| compound | space group | system | functional | remark | result |
|---|---|---|---|---|---|
| MgGaF₅ | #20 | point defect Gaᵢ, in the growth that favours it most | r²SCAN with HSE06 band edges | further charges may be stable | formation energy at the VBM for charge state +3 -13.31 eV; formation energy at the VBM for charge state +2 -7.66 eV |
| ilmenite-type ZnSnO3 | R-3 | interstitial Zn, in the growth that favours it most | r²SCAN with HSE06 band edges | further charges may be stable | formation energy at the VBM for charge state +1 -1.03 eV |
| HgCdO₂ | #166 | point defect Cdᵢ, in equilibrium with the phases into which the crystal would decompose | r²SCAN with HSE06 band edges | further charges may be stable | formation energy at the VBM for charge state +2 0.60 eV |
| BiScO₄ | #65 | point defect Scᵢ, in equilibrium with the phases into which the crystal would decompose | r²SCAN with HSE06 band edges | - | formation energy at the VBM for charge state +3 -1.39 eV |